Calculated properties

crystal	symmetry	system	method	remark	surface energy per unit area [J m⁻²]
Mg<sub>2</sub>PdCu<sub>3</sub>(20-25)	R-3m	-	r2SCAN meta-GGA	-	1.4
MgBeSn<sub>2</sub>P<sub>4</sub>(100)	I-4	-	r²SCAN+rVV10	-	1.1
SrPd<sub>6</sub>HgBi<sub>4</sub>(10-1)	P-1	-	r2SCAN meta-GGA	-	0.6
Na<sub>2</sub>Ni<sub>7</sub>O<sub>14</sub>(01-1)	P-1	-	r²SCAN+U	-	0.4
double perovskite LiLa<sub>2</sub>RuO<sub>6</sub>(011)	-	-	r2SCAN meta-GGA	may be polar	1.1
KBiCu<sub>2</sub>S<sub>3</sub>(010)	P-1	-	r²SCAN+rVV10	-	0.4
iron diboride(210)	Pnma	no spin	r2SCAN meta-GGA	-	2.8
Ag<sub>2</sub>BeSnTe<sub>4</sub>(100)	I-4	-	r²SCAN+rVV10	perhaps lowered by a distortion	0.6
AgSnTe<sub>2</sub>(10-17)	R-3m	-	r²SCAN+rVV10	-	0.5
CrTiNbO<sub>6</sub>(210)	P4<sub>2</sub>nm	-	r²SCAN+U+rVV10	may be polar	1.6
Ba<sub>2</sub>Pd<sub>5</sub>Ge<sub>4</sub>(021)	Cmce	-	r2SCAN meta-GGA	-	0.9
(XeF<sub>2</sub>)(IF<sub>5</sub>)	I4/m	(112) facet	r²SCAN+rVV10	-	0.1
LuNi2Ge2	I4/mmm	(105) surface, no spin	r²SCAN+rVV10	-	1.6
Ni3RhGe4	P21/m	(001) surface, no spin	RPBE	-	1.2
MgCo<sub>6</sub>Ge<sub>6</sub>(11-20)	P6/mmm	no spin	r2SCAN meta-GGA	-	1.7
half-Heusler MgPdSb(211)	F-43m	-	r²SCAN+rVV10	-	1.2
ZrZn<sub>16</sub>Ge<sub>15</sub>As<sub>8</sub>P<sub>24</sub>(110)	P1	-	r2SCAN meta-GGA	-	0.9
Hf<sub>3</sub>ZrO(201)	Cm	-	r²SCAN+rVV10	-	2.3
AgZn2InTe4	I-4	(100) surface	r2SCAN meta-GGA	-	0.5
Y<sub>5</sub>Sb<sub>3</sub>(10-12)	P6<sub>3</sub>/mcm	-	DFT (PBEsol)	-	1.1
FePtSb<sub>4</sub>(110)	P2/m	-	r2SCAN meta-GGA	-	0.7
AgZnGaSe3	I-42d	(001) surface	r2SCAN meta-GGA	-	0.4
Zr<sub>5</sub>Sn<sub>3</sub>(11-22)	P6<sub>3</sub>/mcm	-	r2SCAN meta-GGA	-	1.6
NaAl<sub>12</sub>(211)	I4/mmm	-	r2SCAN meta-GGA	-	0.8